{"formula": "Ca4Mg2Co3Rh", "sg": "C2", "xc": "r²SCAN", "net magnetization [μB/atom]": 0.31}
{"formula": "LaRuZn", "case": "(10-10)-cut slab, about 12 Å thick, orientation given in the ordered crystal's axes, with praseodymium in place of the outermost lanthanum", "xc": "GGA-PBEsol", "remark": "doubtful", "net magnetization [μB/atom]": 0.09}
{"formula": "RbCrVCl6", "sg": "P312", "xc": "r2SCAN+rVV10", "net magnetization [μB/atom]": 0.67}
{"formula": "CrIrGa2", "sg": "Fm-3m", "xc": "PBEsol+SOC", "net magnetization [μB/atom]": 0.73}
{"formula": "Pt2Pd2Ni5", "sg": "C2/m", "case": "(1 0 0) surface, d_slab = 5.2 Å", "xc": "HSE06", "net magnetization [μB/atom]": 0.75}
{"formula": "V2Cr2Al5", "sg": "Immm", "xc": "LDA", "net magnetization [μB/atom]": 0.16}
{"formula": "TiVCoAl", "case": "(110)-cut slab, thickness ≈ 8 Å, Mg substituted for the outermost Al", "xc": "r²SCAN", "remark": "doubtful", "net magnetization [μB/atom]": 0.38}
{"formula": "Cs2MnBr6", "case": "(111) film, about 12 Å thick (on the ordered crystal's own axes)", "xc": "N12-SX", "net magnetization [μB/atom]": 0.33}
{"formula": "Co7Cu", "sg": "Imm2", "case": "(1 0 0) surface, d_slab = 4.9 Å", "xc": "GGA-PBEsol", "net magnetization [μB/atom]": 1.54}
{"formula": "Fe3RhCo2", "sg": "P4/mmm", "xc": "HISS", "net magnetization [μB/atom]": 2.46}
{"formula": "CdVO3", "sg": "Pnma", "case": "(1 0 0) surface, d_slab = 7.1 Å", "xc": "BEEF-vdW", "net magnetization [μB/atom]": 0.20}
{"formula": "MnTe2S6", "sg": "C2/m", "case": "free-standing 2D crystal, 2-layer-thick film", "xc": "LDA", "net magnetization [μB/atom]": 0.33}
{"formula": "MnCo2", "sg": "Cmcm", "case": "(0 0 1) surface, d_slab = 3.9 Å", "xc": "r²SCAN", "net magnetization [μB/atom]": 2.48}
{"formula": "Co2Pd2Ni5", "case": "(100) film, about 10 Å thick (on the ordered crystal's own axes), with Pt for the outermost Co", "xc": "HSE06", "net magnetization [μB/atom]": 0.88}
{"formula": "HfCrP", "sg": "Pnma", "case": "(0 0 1) surface, d_slab = 14.9 Å", "xc": "LDA", "net magnetization [μB/atom]": 0.12}
{"formula": "Rh2Ni3", "case": "(0001)-cut slab, approximately 10 Å thick, {111} in cubic notation, with copper replacing the outermost nickel", "xc": "LDA", "net magnetization [μB/atom]": 0.27}
{"formula": "Fe2Co2Al7", "sg": "C2/m", "xc": "LDA", "net magnetization [μB/atom]": 0.29}
{"formula": "Sc2Mn3Ge", "sg": "P63/mmc", "case": "(10-10) surface, d_slab = 12.7 Å", "xc": "r²SCAN", "net magnetization [μB/atom]": 1.02}
{"formula": "UCoP2", "sg": "P4/nmm", "case": "(1 0 0) surface, d_slab = 5.5 Å", "xc": "BEEF-vdW", "net magnetization [μB/atom]": 0.53}
{"formula": "NaRuBi2O6", "sg": "P21/c", "case": "(0 0 1) surface, d_slab = 12.0 Å", "xc": "HSE06", "remark": "not the ground state", "net magnetization [μB/atom]": 0.30}
{"formula": "RuCoCuAl", "sg": "F-43m", "case": "(1 1 0) surface, d_slab = 6.1 Å", "xc": "GGA-PBEsol", "remark": "doubtful: the cell's symmetry or starting geometry may have kept it from a lower structure", "net magnetization [μB/atom]": 0.49}
{"formula": "VTaO4", "sg": "P21/c", "case": "(0 0 1) surface, d_slab = 10.0 Å", "xc": "r2SCAN+D3(BJ)", "net magnetization [μB/atom]": 0.33}
{"formula": "TiVO4", "sg": "C2221", "case": "(1 1 0) surface, d_slab = 13.8 Å", "xc": "HSEsol", "net magnetization [μB/atom]": 0.17}
{"formula": "FeIr2Pd", "sg": "R-3m", "case": "(11-20) surface, d_slab = 5.4 Å", "xc": "GGA-PBEsol", "net magnetization [μB/atom]": 0.67}
{"formula": "ScCo", "sg": "Pm-3m", "case": "(110) surface, 10.9 Å film", "xc": "HSE06", "net magnetization [μB/atom]": 0.23}
{"formula": "FeCoNi3", "sg": "R3m", "case": "(11-20) surface, d_slab = 7.4 Å", "xc": "GGA-PBEsol", "net magnetization [μB/atom]": 1.29}
{"formula": "V6GaNi", "sg": "Pm-3", "xc": "GGA-PBEsol", "net magnetization [μB/atom]": 0.16}
{"formula": "Cs4RhO4", "sg": "I4/m", "case": "(100) surface, 4.3 Å film", "xc": "HSE06", "remark": "not the ground state", "net magnetization [μB/atom]": 0.33}
{"formula": "Co2Ni3Ru", "sg": "P4/mmm", "xc": "GGA-PBEsol", "net magnetization [μB/atom]": 0.87}
{"formula": "Ni3Cu", "sg": "Imm2", "case": "(1 0 0) surface, d_slab = 4.9 Å", "xc": "HSE06", "net magnetization [μB/atom]": 0.64}
{"formula": "MoCo8", "sg": "I4/mmm", "xc": "r²SCAN", "net magnetization [μB/atom]": 1.47}
{"formula": "La2CoNiO6", "sg": "R-3", "xc": "r²SCAN", "net magnetization [μB/atom]": 0.30}